Computed values

WSn3Se8 [P3m1] by MS2 (remark: doubtful: it includes the strain energy of another functional's geometry) -> formation energy -0.30 eV per atom
Fe4Co3Mn [I4/mmm] by RPA@PBEsol (remark: doubtful: it includes the strain energy of another functional's geometry) -> formation energy -0.02 eV per atom